formula & symmetry & system & functional & remark & result \\
\hline
Ti impurity in the coherent twin boundary (Σ3 [1-10](111) symmetric tilt) of FCC Rh & - & on Rh sites, solute coverage 3.2 atoms/nm² & LAK + Landauer transport & the same calculation in r2SCAN missed its lab check on pure metals' clean boundaries; may not be converged & ΔRA relative to the clean boundary 0.183 fΩ m²; Sharvin-corrected specific resistance 0.250 fΩ m²; R̄ 35.9 %; areal Landauer conductance 1.434 ×10¹⁵ S/m² \\
a-InGaZnO4 with an OH site density of 6.9 sites/nm² & - & reaction HfCl4 → HfCl3* + Cl*, 1.16 nm² of surface per supercell & rev-vdW-DF2//r²SCAN+rVV10 & r2SCAN+rVV10 missed its lab check on barriers; a lower path may exist; an unconfirmed saddle; includes a rearrangement of the surface; one patch of a glass that a learned potential made; other bonds change too; the adsorbed molecule has a nearly broken bond; the slab has a lower form & transition-state energy relative to the adsorbed state 1.30 eV \\
Mg on In's site with added H near the interface of amorphous Al2O3 on bixbyite In2O3(001) & - & 3.8 Å into the bixbyite In2O3 from interface 1 & HSE06 & one site in one model & total spin magnetic moment (q = 0) 0.00 Bohr magnetons \\
a-In–Ga–Zn–O with cation ratio In:Ga:Zn = 3:2:1 & - & O atom (bonded to 4 In; 3.47 Å from the defect) at interstitial H (charge -1; as H on metal; nearest metals In at 1.9 Å, In at 1.9 Å, Zn at 2.7 Å, In at 3.2 Å and In at 3.3 Å) & r2SCAN & not checked against measurements; a learned potential made the glass; usually not the lowest form at this charge; without the cell's charged background, about 0.2 eV higher per unit of positive charge; with the core hole its sign may differ & initial-state O 1s core-level binding energy shift relative to the O average in the defect-free film -0.33 eV; O 1s binding energy shift without final-state effects, relative to the same atom in the absence of the defect -0.03 eV \\
N_O defect in a-In-Ga-Zn-O with a cation ratio of In:Ga:Zn = 3:1:2 & - & on a threefold O site with In neighbors at 2.08, 2.09 and 2.12 Å in the pristine host, Fermi energy at the conduction band edge, with respect to ½N2 and ½O2 & HISS & a learned potential made the glass; not checked against measurements, and a related check on crystals missed; a single hole may be bound too weakly; one site in one model & defect formation energy E^f[X^q] for q = 0 4.56 eV \\
tetragonal HfO2 & - & hydrogen atom occupying an oxygen lattice site & r²SCAN with HSE06 band edges & the carriers may be the host's own; the host's gap may be too narrow; the carriers probably lie mostly on the host's atoms; this method missed its lab check & transition level (3+/+) above E_v 3.23 eV; transition level (3+/+) below E_c 3.14 eV \\
B3 AlAs & - & nickel interstitial, neutral, defect concentration 1 × 10²⁰ cm⁻³ & PBEsol (partly with r²SCAN force constants) + T-matrix and Boltzmann transport & the same calculation in r2SCAN missed its lab check; rough, as an atom is too loosely held to be harmonic & κ_lat at room temperature with defect-induced IFC changes alone (defect mass set to zero) 37.0 W/m·K \\
CoSi2 & Fm-3m, no. 225 & CaF2 prototype, biaxial strain ε_xx = ε_yy > 0 with σ_zz = 0, z normal to (110) & PBEsol & not checked against measurements; in r2SCAN an instability sets in before the peak & ideal biaxial strength (first maximum of the true stress) 18.5 GPa; biaxial engineering strain at peak stress 12 % \\